Crystal, Symmetry, Functional, Result
ThCmO4, I41/amd, r²SCAN, absolute local spin moment on curium including SOC 5.63 Bohr magnetons
CoPt2Ge, Fmmm, r²SCAN, size of the spin moment per cobalt atom with spin-orbit interaction included 1.70 Bohr magnetons
W2YGdSi2C, Cm, r²SCAN, size of the spin moment per gadolinium atom with spin-orbit interaction included 6.97 Bohr magnetons
PuCu2YO2S2, P4mm, r²SCAN, size of the spin moment per plutonium atom with spin-orbit interaction included 4.15 Bohr magnetons; total spin magnetic moment with spin-orbit coupling 4.86 μB per formula unit
Cu3AuF8, P-1, r²SCAN, size of the spin moment per copper atom with spin-orbit interaction included 0.73 Bohr magnetons; size of the spin moment per gold atom with spin-orbit interaction included 0.49 Bohr magnetons
AuCr2V3, P4/mmm, r²SCAN, size of the spin moment per chromium atom with spin-orbit interaction included 1.73 Bohr magnetons; total spin magnetic moment with spin-orbit coupling 1.69 μB per formula unit
YbCmV2O8, I-4m2, r²SCAN, size of the spin moment per ytterbium atom with spin-orbit interaction included 0.80 Bohr magnetons; absolute local spin moment on curium including SOC 6.14 Bohr magnetons; total spin magnetic moment with spin-orbit coupling 5.93 μB per formula unit
Ir2Co3, P2/c, r²SCAN, size of the spin moment per cobalt atom with spin-orbit interaction included 2.03 Bohr magnetons; size of the spin moment per iridium atom with spin-orbit interaction included 0.38 Bohr magnetons; total spin magnetic moment with spin-orbit coupling 6.46 μB per formula unit